Sr3Cu2Fe2O5S2 (space group I4/mmm) by r2SCAN + spin-orbit coupling => MCA constant -0.29 MJ/m³, E_MCA -0.18 meV per magnetic atom